Relaxed structures from a DFT study of Be on Ga's site at the threading mixed (a+c) dislocation in GaN (P63mc)

They can include metastable forms and reference structures, such as a clean host or a free molecule. Learned potentials proposed many of the starting structures, and made any amorphous part.

The defect in the dipole's cell (BeGa335N336, charge -1), relaxed in r2SCAN:
672
Lattice="19.2073 -19.3712 2.4399 18.9034 19.3712 -3.2153 0 0 10.3674" pbc="T T T"
N 16.956 11.994 -1.869
N 20.172 11.983 -1.766
N 23.333 11.992 -1.805
N 15.482 14.842 -1.811
N 18.731 14.763 -1.66
Ga 13.685 10.165 -1.554
N 21.922 14.759 -1.64
Ga 28.033 7.451 -1.512
Ga 26.433 10.159 -1.381
N 20.63 17.532 -1.432
N 17.455 17.568 -1.442
Ga 16.91 10.114 -1.281
Ga 15.347 12.943 -1.319
Ga 24.901 7.429 -1.209
Ga 20.155 10.109 -1.201
Ga 23.259 10.135 -1.235
Ga 24.924 12.902 -1.194
Ga 26.613 4.721 -1.128
Ga 18.557 7.356 -1.145
Ga 21.756 7.432 -1.133
Ga 18.587 12.885 -1.134
Ga 21.774 12.894 -1.098
Ga 17.163 15.691 -1.001
Ga 20.342 4.633 -0.912
Ga 23.506 4.664 -0.94
Ga 20.362 15.662 -0.941
Ga 28.589 2.094 -0.791
Ga 25.458 1.921 -0.691
Ga 19.086 18.445 -0.713
Ga 35.337 0.97 -0.629
Ga 32.203 1.265 -0.615
Ga 19.146 1.834 -0.618
Ga 22.304 1.877 -0.628
Ga 30.313 -0.507 -0.485
N 32.568 4.783 -0.374
Ga 21.062 -0.919 -0.289
Ga 24.222 -0.882 -0.316
Ga 27.361 -0.804 -0.331
N 7.077 4.64 -0.28
Ga 12.85 0.538 -0.124
Ga 34.169 3.784 -0.115
N 10.348 4.575 -0.114
N 8.86 7.397 -0.063
Ga 26.214 -3.628 0.027
Ga 9.88 0.836 0.029
Ga 3.567 0.912 0.05
Ga 6.731 0.906 0.038
N 31.307 -4.391 0.12
N 10.523 10.21 0.099
Ga 29.489 -3.55 0.243
N 12.116 7.327 0.218
Ga 16.794 -3.796 0.321
Ga 5.443 3.692 0.263
Ga 8.652 3.662 0.33
N 29.552 4.799 0.266
N 13.706 4.413 0.398
N 27.977 7.47 0.429
N 13.723 10.181 0.42
Ga 7.211 6.468 0.454
Ga 11.924 3.578 0.555
Ga 10.429 6.414 0.638
N 15.329 7.283 0.59
N 26.4 10.182 0.566
N 15.377 12.967 0.649
Ga 31.277 -6.289 0.725
N 12.202 -4.772 0.725
Ga 31.186 4.081 0.714
N 24.887 7.419 0.74
N 16.92 10.122 0.687
N 23.269 10.164 0.735
Ga 15.397 -6.587 0.835
N 26.592 4.691 0.814
N 18.568 7.331 0.822
N 21.759 7.38 0.84
N 20.12 10.131 0.776
N 18.576 12.912 0.828
N 24.888 12.942 0.757
N 10.64 -7.437 0.881
N 17.135 4.505 0.933
Ga 29.6 6.607 0.882
Ga 12.085 9.208 0.865
N 21.748 12.925 0.859
N 33.483 -1.653 1
N 23.523 4.628 1.014
Ga 13.676 6.291 1.015
N 17.137 15.723 0.961
N 20.325 15.701 1.016
N 20.368 4.587 1.051
Ga 28.006 9.275 1.056
Ga 13.7 12.055 1.071
N 7.546 -7.388 1.229
Ga 13.843 -4.065 1.187
Ga 33.138 -3.534 1.249
N 28.647 2.011 1.16
Ga 15.286 9.176 1.187
N 19.043 18.49 1.241
Ga 12.271 -6.586 1.333
N 9.223 -4.668 1.264
N 35.357 1.027 1.331
N 32.236 1.342 1.324
N 19.173 1.782 1.343
N 22.337 1.836 1.331
N 25.497 1.878 1.269
Ga 26.491 6.538 1.31
Ga 24.858 9.255 1.331
Ga 16.941 11.976 1.347
N 30.295 -0.528 1.44
N 16.015 1.631 1.36
Ga 28.188 3.839 1.408
Ga 16.961 6.406 1.406
Ga 18.528 9.204 1.398
Ga 21.716 9.225 1.44
Ga 23.332 11.973 1.432
Ga 15.456 14.794 1.401
Ga 10.683 -9.241 1.495
N 6.156 -4.613 1.49
Ga 20.204 6.465 1.55
Ga 23.356 6.493 1.516
Ga 20.161 11.957 1.463
N 11.201 -1.988 1.563
N 24.247 -0.922 1.639
N 27.376 -0.85 1.619
Ga 15.63 3.505 1.605
Ga 18.708 14.733 1.562
Ga 21.902 14.734 1.589
N 8.056 -1.854 1.681
N 14.765 -1.367 1.709
N 17.907 -1.058 1.73
N 21.086 -0.964 1.669
Ga 35.145 -0.859 1.743
Ga 25.131 3.741 1.684
Ga 9.154 -6.509 1.775
Ga 10.825 -3.826 1.848
N 4.895 -1.836 1.757
N 12.834 0.567 1.806
Ga 18.824 3.66 1.752
Ga 22.001 3.707 1.773
N 34.143 3.867 1.819
Ga 17.432 17.527 1.782
Ga 20.602 17.503 1.795
Ga 32.113 -0.58 1.885
N 19.876 -3.749 2.026
N 23.035 -3.71 1.95
N 26.242 -3.671 1.989
N 3.593 0.939 2.005
N 6.755 0.936 1.992
N 9.895 0.878 1.981
Ga 27.154 1.039 1.991
Ga 30.356 1.477 2.028
N 23.068 -14.726 2.125
Ga 7.758 -3.717 2.129
Ga 17.678 0.832 2.112
Ga 20.812 0.916 2.085
Ga 23.972 0.957 2.051
Ga 33.849 2.013 2.129
N 19.9 -14.722 2.194
N 21.624 -6.486 2.194
N 24.818 -6.457 2.175
Ga 4.627 -3.701 2.249
N 29.509 -3.555 2.188
N 5.468 3.718 2.221
N 21.63 -11.98 2.273
N 24.827 -11.968 2.254
N 23.27 -9.224 2.264
N 26.487 -9.196 2.322
N 28.058 -6.396 2.325
N 16.772 -3.882 2.259
Ga 14.655 0.576 2.255
N 8.682 3.697 2.293
N 16.784 -14.656 2.387
N 18.475 -11.968 2.435
N 20.094 -9.246 2.363
N 18.475 -6.537 2.377
Ga 19.56 -1.881 2.446
Ga 22.721 -1.835 2.389
Ga 25.884 -1.786 2.383
Ga 29.049 -1.662 2.359
Ga 12.878 -1.402 2.407
Ga 9.702 -1.008 2.384
Ga 6.518 -0.937 2.448
N 7.232 6.488 2.415
Ga 19.608 -18.458 2.525
Ga 16.395 -2.034 2.538
Ga 3.346 -0.931 2.487
N 11.954 3.594 2.512
N 31.065 3.76 2.529
N 16.937 -9.256 2.622
N 10.463 6.431 2.606
Ga 21.475 -15.688 2.725
N 31.342 -6.292 2.703
Ga 21.495 -4.619 2.695
Ga 24.672 -4.58 2.671
Ga 11.561 1.698 2.713
Ga 2.045 1.842 2.733
Ga 5.211 1.846 2.71
Ga 8.383 1.814 2.723
Ga 18.337 -15.679 2.839
N 15.335 -11.936 2.755
Ga 23.239 -7.369 2.848
N 15.34 -6.561 2.774
Ga 27.929 -4.492 2.797
N 29.541 6.541 2.82
N 12.118 9.2 2.838
Ga 20.062 -12.921 2.944
Ga 23.223 -12.909 2.854
Ga 21.698 -10.153 2.941
Ga 24.876 -10.125 2.913
Ga 26.445 -7.324 2.902
Ga 18.39 -4.681 2.863
Ga 7.098 4.612 2.941
Ga 32.669 4.685 2.873
Ga 28.086 -10.111 3.037
N 13.785 -9.24 3.012
Ga 20.09 -7.408 2.955
N 13.726 -3.783 3.005
N 13.735 6.3 2.993
N 27.961 9.244 2.998
N 13.718 12.068 3.045
Ga 18.552 -10.162 3.121
Ga 29.681 -7.27 3.139
Ga 10.358 4.531 3.099
Ga 16.938 -12.885 3.181
N 12.202 -11.895 3.201
Ga 16.968 -7.439 3.238
N 33.12 -3.532 3.203
Ga 8.851 7.381 3.154
N 15.311 9.173 3.16
N 12.212 -6.53 3.273
Ga 15.317 -4.721 3.332
N 28.093 3.745 3.347
N 26.441 6.489 3.253
N 24.834 9.237 3.28
Ga 10.493 10.197 3.311
N 16.957 11.994 3.314
Ga 15.411 -10.143 3.449
N 10.632 -9.208 3.437
Ga 31.366 -4.427 3.36
N 16.98 6.38 3.37
Ga 12.083 7.301 3.428
N 18.537 9.199 3.362
N 21.708 9.214 3.377
N 20.173 11.971 3.422
N 23.332 11.981 3.385
N 15.482 14.842 3.373
N 15.545 3.521 3.536
Ga 29.694 4.748 3.511
N 20.19 6.437 3.508
N 23.323 6.457 3.469
N 18.732 14.762 3.524
N 21.922 14.759 3.542
Ga 13.828 -12.802 3.597
N 25.064 3.684 3.631
Ga 13.762 4.425 3.642
Ga 13.686 10.165 3.632
Ga 13.836 -7.446 3.671
N 9.101 -6.465 3.719
N 35.11 -0.818 3.695
N 18.774 3.627 3.709
N 21.948 3.658 3.726
Ga 28.031 7.451 3.673
N 17.455 17.567 3.742
N 10.733 -3.741 3.784
N 32.083 -0.566 3.821
Ga 15.303 7.294 3.802
Ga 26.429 10.159 3.809
N 20.63 17.532 3.751
Ga 12.259 -10.107 3.869
Ga 16.912 10.115 3.909
Ga 15.348 12.943 3.866
Ga 12.346 -4.73 3.97
N 20.756 0.864 4.038
N 23.907 0.899 4.007
N 27.086 0.978 3.952
N 30.29 1.36 3.967
Ga 18.557 7.358 4.042
Ga 24.9 7.432 3.977
Ga 23.269 10.143 4.048
Ga 24.924 12.902 3.996
Ga 10.701 -7.419 4.125
N 7.696 -3.663 4.077
N 17.626 0.793 4.062
N 33.843 2.092 4.078
Ga 17.093 4.563 4.148
Ga 26.613 4.723 4.057
Ga 21.756 7.427 4.148
Ga 20.146 10.116 4.082
Ga 18.587 12.884 4.056
Ga 21.774 12.895 4.089
N 4.577 -3.656 4.201
Ga 33.465 -1.728 4.22
N 14.619 0.55 4.188
Ga 23.505 4.666 4.25
Ga 17.164 15.69 4.185
Ga 20.363 15.662 4.245
N 22.668 -1.889 4.344
N 25.834 -1.845 4.339
N 28.974 -1.754 4.314
N 12.826 -1.327 4.344
N 9.645 -0.955 4.344
Ga 20.343 4.634 4.277
N 19.508 -1.936 4.401
N 3.296 -0.885 4.441
N 6.461 -0.887 4.405
Ga 28.589 2.095 4.393
N 19.63 -18.423 4.481
Ga 7.566 -7.391 4.47
Ga 9.249 -4.695 4.507
N 16.393 -2.111 4.489
Ga 25.457 1.922 4.494
Ga 19.086 18.445 4.471
N 21.445 -4.661 4.647
N 24.643 -4.616 4.631
Ga 35.337 0.972 4.555
Ga 32.203 1.265 4.569
Ga 15.99 1.716 4.581
Ga 19.147 1.835 4.568
Ga 22.304 1.878 4.557
N 21.493 -15.663 4.679
Ga 6.146 -4.634 4.726
Ga 30.312 -0.506 4.699
N 11.498 1.78 4.672
N 1.997 1.886 4.687
N 5.167 1.888 4.665
N 8.343 1.863 4.68
N 18.343 -15.644 4.789
N 23.232 -12.892 4.809
N 23.22 -7.385 4.803
N 18.316 -4.738 4.808
N 27.918 -4.544 4.767
Ga 11.149 -2.075 4.796
N 32.567 4.784 4.81
N 20.056 -12.902 4.894
N 21.683 -10.15 4.892
N 24.881 -10.121 4.872
N 20.046 -7.428 4.902
N 26.447 -7.341 4.866
Ga 8.023 -1.891 4.907
Ga 14.737 -1.282 4.946
Ga 21.062 -0.919 4.895
Ga 24.222 -0.882 4.868
Ga 27.361 -0.803 4.853
N 7.077 4.64 4.903
N 28.109 -10.112 5.003
Ga 4.865 -1.863 4.984
Ga 17.887 -0.991 4.951
N 16.91 -12.861 5.122
N 18.518 -10.161 5.066
N 29.714 -7.287 5.113
Ga 12.85 0.539 5.059
Ga 34.168 3.785 5.069
N 10.348 4.576 5.07
N 8.86 7.398 5.121
Ga 18.094 -17.51 5.244
N 16.902 -7.469 5.181
Ga 23.012 -3.673 5.177
Ga 26.214 -3.628 5.21
Ga 9.881 0.837 5.213
Ga 3.567 0.913 5.234
Ga 6.731 0.906 5.221
N 15.204 -4.811 5.27
N 31.306 -4.392 5.303
Ga 19.864 -3.706 5.258
N 10.524 10.21 5.283
Ga 19.953 -14.758 5.428
Ga 23.105 -14.754 5.353
N 15.357 -10.159 5.391
Ga 21.625 -6.459 5.426
Ga 24.802 -6.428 5.401
Ga 29.488 -3.55 5.427
Ga 5.443 3.692 5.447
N 29.551 4.799 5.45
N 12.117 7.327 5.402
N 13.763 -12.843 5.537
Ga 21.661 -11.991 5.505
Ga 24.839 -11.978 5.479
Ga 23.276 -9.214 5.494
Ga 26.476 -9.19 5.544
Ga 28.024 -6.375 5.543
Ga 16.793 -3.797 5.505
Ga 8.652 3.662 5.514
Ga 16.857 -14.708 5.628
Ga 20.12 -9.237 5.6
N 13.765 -7.479 5.612
Ga 18.496 -6.508 5.617
N 13.705 4.414 5.581
Ga 7.211 6.468 5.638
N 27.976 7.469 5.613
N 13.728 10.18 5.604
Ga 18.526 -11.987 5.674
Ga 11.925 3.578 5.739
N 12.199 -10.135 5.809
Ga 10.429 6.414 5.822
N 15.33 7.283 5.774
N 26.38 10.176 5.752
N 15.381 12.965 5.834
Ga 16.983 -9.266 5.864
Ga 31.278 -6.289 5.909
N 12.201 -4.773 5.909
Ga 31.185 4.082 5.897
N 24.889 7.418 5.919
N 16.937 10.117 5.872
N 24.875 12.93 5.943
Ga 15.399 -11.972 5.996
Ga 15.396 -6.587 6.019
N 26.592 4.693 5.998
N 18.565 7.33 6.001
Ga 12.088 9.208 6.049
N 20.21 10.075 6.023
N 23.179 10.11 5.985
N 18.59 12.897 6.014
N 21.748 12.927 6.038
N 10.639 -7.437 6.065
N 17.136 4.506 6.117
Ga 29.598 6.607 6.066
N 21.758 7.492 6.085
N 17.142 15.717 6.145
N 33.483 -1.653 6.184
N 20.373 4.606 6.235
N 23.518 4.646 6.199
Ga 13.677 6.292 6.199
Ga 27.992 9.274 6.239
N 20.327 15.699 6.2
Ga 13.838 -9.27 6.256
N 28.647 2.011 6.343
Ga 13.703 12.053 6.255
Ga 12.266 -11.932 6.444
N 7.545 -7.389 6.413
N 9.223 -4.668 6.447
Ga 13.843 -4.066 6.371
Ga 33.139 -3.535 6.434
Ga 15.298 9.175 6.371
N 19.044 18.489 6.425
Ga 12.27 -6.586 6.517
N 35.357 1.027 6.515
N 32.236 1.342 6.508
N 16.016 1.631 6.543
N 19.175 1.79 6.527
N 22.337 1.842 6.515
N 25.495 1.883 6.453
Ga 26.485 6.54 6.495
Ga 24.809 9.252 6.514
Ga 16.951 11.971 6.53
N 30.295 -0.527 6.623
Ga 28.186 3.84 6.591
Ga 16.966 6.409 6.59
Ga 18.577 9.203 6.579
Be 21.717 9.215 6.637
Ga 20.187 11.913 6.64
Ga 23.308 11.933 6.609
Ga 15.46 14.792 6.585
Ga 10.68 -9.241 6.681
N 6.156 -4.614 6.675
N 11.201 -1.988 6.747
Ga 20.227 6.508 6.723
Ga 23.331 6.532 6.691
Ga 18.715 14.72 6.744
N 24.247 -0.92 6.823
N 27.376 -0.849 6.802
Ga 15.635 3.504 6.79
Ga 21.903 14.727 6.772
N 8.056 -1.855 6.865
N 4.895 -1.836 6.94
N 14.766 -1.366 6.893
N 17.908 -1.055 6.913
N 21.086 -0.961 6.853
Ga 35.145 -0.86 6.927
Ga 18.831 3.673 6.933
Ga 25.125 3.751 6.865
Ga 9.153 -6.509 6.96
Ga 10.825 -3.826 7.032
N 12.834 0.567 6.989
Ga 22.001 3.718 6.953
N 34.143 3.867 7.003
Ga 17.434 17.523 6.965
Ga 20.603 17.501 6.978
N 23.035 -3.709 7.134
Ga 32.113 -0.58 7.068
N 18.046 -17.459 7.198
N 19.877 -3.748 7.21
N 26.242 -3.67 7.172
N 3.593 0.939 7.189
N 6.756 0.936 7.176
N 9.895 0.878 7.165
Ga 23.971 0.96 7.234
Ga 27.153 1.041 7.174
Ga 30.356 1.478 7.212
N 23.068 -14.726 7.308
Ga 7.758 -3.717 7.315
Ga 17.68 0.836 7.295
Ga 20.813 0.921 7.268
Ga 33.85 2.013 7.312
N 19.9 -14.722 7.377
N 24.827 -11.968 7.437
N 23.27 -9.224 7.448
N 21.624 -6.485 7.377
N 24.818 -6.457 7.359
N 16.772 -3.881 7.443
Ga 4.627 -3.701 7.434
N 29.508 -3.554 7.372
Ga 14.656 0.576 7.438
N 5.468 3.718 7.405
N 21.63 -11.98 7.457
N 20.094 -9.245 7.547
N 26.487 -9.196 7.506
N 28.058 -6.396 7.509
Ga 29.049 -1.662 7.542
N 8.682 3.697 7.477
N 16.784 -14.656 7.571
N 18.475 -11.968 7.619
N 18.474 -6.537 7.561
Ga 19.561 -1.879 7.629
Ga 22.721 -1.834 7.573
Ga 25.884 -1.785 7.567
Ga 12.879 -1.402 7.591
Ga 9.702 -1.008 7.568
Ga 6.518 -0.937 7.632
N 7.232 6.488 7.598
Ga 19.608 -18.457 7.708
Ga 16.396 -2.033 7.721
Ga 3.347 -0.931 7.671
N 11.955 3.593 7.696
N 31.065 3.76 7.712
N 16.937 -9.256 7.806
N 10.463 6.431 7.789
Ga 21.475 -15.688 7.909
N 15.335 -11.935 7.939
N 31.344 -6.292 7.887
Ga 21.495 -4.619 7.878
Ga 24.671 -4.579 7.854
Ga 11.562 1.698 7.897
Ga 2.045 1.842 7.917
Ga 5.211 1.846 7.894
Ga 8.383 1.814 7.907
Ga 18.337 -15.679 8.023
Ga 23.223 -12.909 8.038
Ga 23.239 -7.369 8.031
N 15.339 -6.56 7.958
Ga 18.39 -4.681 8.046
Ga 27.929 -4.491 7.98
N 29.543 6.54 8.004
N 12.117 9.2 8.022
Ga 20.062 -12.92 8.128
Ga 21.697 -10.153 8.125
Ga 24.876 -10.124 8.097
Ga 20.09 -7.408 8.138
Ga 26.445 -7.324 8.086
Ga 7.098 4.612 8.125
Ga 32.67 4.685 8.057
Ga 28.087 -10.111 8.22
N 13.783 -9.241 8.197
N 13.725 -3.783 8.189
N 13.735 6.3 8.177
N 27.965 9.244 8.181
N 13.718 12.068 8.229
Ga 18.552 -10.162 8.305
Ga 29.682 -7.27 8.323
Ga 10.358 4.531 8.282
Ga 8.851 7.381 8.337
N 15.309 9.173 8.343
Ga 16.938 -12.885 8.364
N 12.201 -11.895 8.385
Ga 16.967 -7.439 8.422
N 33.123 -3.534 8.387
N 26.444 6.488 8.439
N 12.209 -6.531 8.457
Ga 15.317 -4.721 8.515
Ga 31.37 -4.428 8.544
N 28.094 3.744 8.53
N 18.524 9.192 8.543
N 21.708 9.21 8.467
N 24.849 9.229 8.462
Ga 10.492 10.196 8.494
Ga 15.41 -10.142 8.633
N 10.626 -9.21 8.623
N 16.979 6.379 8.556
N 23.334 6.449 8.646
Ga 12.082 7.301 8.612
N 15.545 3.519 8.72
Ga 29.694 4.747 8.694
N 20.179 6.429 8.684
Ga 13.827 -12.801 8.781
N 25.065 3.682 8.813
Ga 13.762 4.424 8.825
Ga 13.835 -7.446 8.855
N 9.095 -6.468 8.903
N 35.111 -0.82 8.879
N 18.774 3.625 8.892
N 21.947 3.658 8.909
N 10.731 -3.743 8.968
N 32.084 -0.567 9.004
Ga 15.302 7.294 8.984
Ga 12.255 -10.107 9.052
N 27.086 0.978 9.135
Ga 12.345 -4.731 9.154
N 17.626 0.792 9.245
N 20.755 0.864 9.221
N 23.907 0.899 9.19
N 30.291 1.359 9.151
Ga 10.697 -7.42 9.309
N 7.692 -3.667 9.261
N 33.844 2.091 9.261
Ga 17.093 4.562 9.33
N 4.576 -3.657 9.385
Ga 33.466 -1.729 9.404
N 14.619 0.55 9.372
N 22.668 -1.889 9.528
N 25.834 -1.845 9.522
N 28.974 -1.754 9.498
N 12.825 -1.328 9.527
N 9.644 -0.957 9.528
N 19.508 -1.936 9.584
N 3.297 -0.886 9.625
N 6.461 -0.888 9.588
N 19.63 -18.424 9.665
Ga 7.556 -7.396 9.653
Ga 9.246 -4.698 9.69
N 16.393 -2.111 9.672
N 21.445 -4.661 9.831
N 24.643 -4.616 9.815
Ga 15.99 1.715 9.764
N 5.167 1.888 9.849
N 21.493 -15.663 9.862
Ga 6.14 -4.644 9.908
N 11.498 1.78 9.855
N 1.997 1.885 9.871
N 8.343 1.863 9.864
N 18.343 -15.644 9.973
N 23.232 -12.892 9.993
N 23.22 -7.385 9.986
N 26.447 -7.341 10.05
N 18.316 -4.738 9.992
N 27.918 -4.544 9.951
Ga 11.148 -2.076 9.979
N 20.056 -12.902 10.077
N 21.683 -10.15 10.076
N 24.881 -10.121 10.055
N 20.046 -7.428 10.086
Ga 8.021 -1.893 10.091
Ga 14.736 -1.283 10.13
Ga 17.887 -0.991 10.134
N 28.108 -10.112 10.186
Ga 4.865 -1.865 10.168
N 16.91 -12.861 10.306
N 18.518 -10.161 10.25
N 29.714 -7.287 10.297
Ga 18.095 -17.51 10.428
N 16.902 -7.469 10.365
Ga 19.864 -3.706 10.442
Ga 23.012 -3.673 10.36
Ga 23.105 -14.754 10.537
N 15.204 -4.811 10.453
Ga 19.953 -14.758 10.611
N 15.358 -10.159 10.575
Ga 21.625 -6.459 10.609
Ga 24.802 -6.428 10.585
N 13.763 -12.843 10.721
Ga 21.661 -11.991 10.689
Ga 24.839 -11.978 10.663
Ga 23.276 -9.214 10.677
Ga 26.475 -9.19 10.727
Ga 28.024 -6.375 10.727
Ga 16.858 -14.708 10.811
Ga 20.12 -9.237 10.783
N 13.766 -7.478 10.795
Ga 18.496 -6.508 10.801
Ga 18.526 -11.987 10.858
N 12.201 -10.135 10.992
Ga 16.984 -9.266 11.047
Ga 15.399 -11.972 11.18
Ga 13.84 -9.269 11.439
Ga 12.267 -11.932 11.627
N 18.046 -17.459 12.381
